First-principles data

| Crystal | Symmetry | System | Functional | Remark | Result |
|---|---|---|---|---|---|
| non-crystalline Si2N2O | - | reaction Si-O + CH3OH → Si-OCH3 + H-O of one molecule with one Si-O bond, TS structure, for one Si–O bond (1.63 Å, Si–O–Si angle 122°) chosen for a low-lying TS, with 3 O and 1 N around the attacked Si and 2 Si around the leaving O | r2SCAN+rVV10 | a learned potential made the glass; the attacked bond doesn't fully break | Bader charge of the attacked Si 3.22 e; Bader charge of the leaving O -1.55 e; Bader charge of the molecule's O -1.37 e; Bader charge of the transferred H 0.66 e |
| Ni2Si | #62 | interstitial He diffusion, highest-lying saddle-point configuration for helium migration in the [010] direction, with 3 Ni and 1 Si beside the migrating atom | r2SCAN | - | vibrational energy ħω of He in the fixed host (lower of two modes across the path) 66 meV; vibrational energy ħω of He in the fixed host (higher of two modes across the path) 78 meV |
| initially bare rutile TiO2(110), after replacing 3.5 O per nm² by S | - | 1.15 nm² surface cell | r2SCAN+rVV10 | sensitive to the slab's thickness | highest occupied level of the slab's upper half (relative to vacuum) -6.92 eV; lowest unoccupied level of the slab's upper half (relative to vacuum) -5.53 eV |
| MgZnO2 | Pmc21 | Cd on Mg's site, an ordered alloy | HSE06 | - | distance from the Cd atom to its nearest neighbour, O (charge 0) 2.15 Å; displacement of the Cd atom from the lattice site (charge 0) 0.01 Å |
| Rh(111) + 5.4 S/nm² (adsorbed on the bare surface) | - | removal of one surface atom as Rh(g), 0.75 nm² surface cell | RPBE//r2SCAN+rVV10 | not checked against measurements; an upper bound; r2SCAN+rVV10's magnetism here may be an artefact | removal energy (at the easiest site found, with any ligands taken from the surface) 6.32 eV |
| TiB2 | #191 | one N atom captured by the B monovacancy, N at a site neighboring 3 B | r2SCAN+rVV10 on rescaled r2SCAN geometries | not checked against measurements | binding energy of interstitial N to the vacancy (positive if they attract, without zero-point energy) 4.99 eV; binding energy of interstitial N to the vacancy (positive if they attract, with zero-point energy from r2SCAN) 5.04 eV |
| zircon-type HfSiO4 | - | N–N defect pair (N_O–N_O), charge +1, spin 1/2, about C1 symmetry, nucleus: N with 1 N at 1.37 Å, 1 Si at 1.76 Å and 2 Hf at 2.25 to 2.39 Å, part of the defect, 1.37 Å from the atom with the most spin | HSE06 | a lower, rearranged state exists | principal ¹⁴N hyperfine value (smallest in size) -0.73 MHz; principal ¹⁴N hyperfine value (middle in size) -1.31 MHz; principal ¹⁴N hyperfine value (largest in size) 36.5 MHz; core-polarization part of the isotropic ¹⁴N hyperfine coupling -11.5 MHz |
| Si4O5N2-on-silicon system with (001) substrate orientation | - | Si atom (bonded to 3 O at 1.62 to 1.68 Å and 1 N at 1.75 Å; 4.4 Å from the defect's centre; 2.8 Å into the amorphous Si4O5N2 from the other interface) at interstitial H (charge +1; 4.9 Å into the amorphous Si4O5N2 from the interface) in a stack | r2SCAN ΔSCF on HSE06 geometries | atoms' shifts narrowly missed their lab check; one small model of the interface; the frozen core made Si's shifts 12% too large in test molecules; includes this model's interface dipole | core-level Si 2p binding-energy shift (relative to the mean line inside the Si without the defect) 4.69 eV |
| GaN | - | Fe–As defect pair (Fe_Ga–As_N), charge 0, spin 5/2, about C3v symmetry, nucleus: Ga with 4 N at 1.94 to 1.97 Å, 4.71 Å from the atom with the most spin | r2SCAN on HSE06 geometries | - | quadrupole coupling eQVzz/h of ⁶⁹Ga 5.49 MHz; net spin on the atom (in its Voronoi cell) 0.005 electrons |
| InP | #216 | ordered Mg-for-In substitution (1 per 8 In sites), In7MgP8 (F-43m), uncharged cell, stretched in the [111] direction with all other strains free to relax | RPBE | - | true tensile stress (at 1% tensile strain) 0.77 GPa; true tensile stress (at 2.5% tensile strain) 1.91 GPa; true tensile stress (at 5% tensile strain) 3.82 GPa; true tensile stress (at 7.5% tensile strain) 5.69 GPa; true tensile stress (at 10% tensile strain) 7.36 GPa; true tensile stress (at 12.5% tensile strain) 8.65 GPa |
| bare, unpassivated (10-10) AlN | - | N atom (bonded to 2 C and Si, and to Al of the surface) of intact adsorbed SiH3(NMe2), surface coverage 1.08 nm⁻² | r2SCAN ΔSCF on r2SCAN+rVV10 geometries | its lab check passed, but had no case like this; at best metastable, as a reacted form is lower | core-level N 1s binding energy (from the vacuum level of the adsorbate-free surface, calibrated to one measured line) 403.92 eV; core-level N 1s binding-energy shift (relative to the substrate's own line) 2.81 eV; initial-state part of the N 1s shift (relative to the substrate's own line) 2.44 eV; final-state (screening) part of the N 1s shift (relative to the substrate's own line) 0.37 eV |
| SiC (polytype 3C, space group F-43m, dopant Mn, C-site dopant occupancy 3.12%, concentration 1.5×10²¹ cm⁻³) | - | periodic array of neutral dopants, undoped r2SCAN lattice, site symmetry m, no SOC | HSE06 on r2SCAN geometries | not checked against measurements; another form is close in energy, and other methods may prefer it; one dopant per cell can't show mixed charge states | number of free carriers per dopant in the host's bands 0.00 |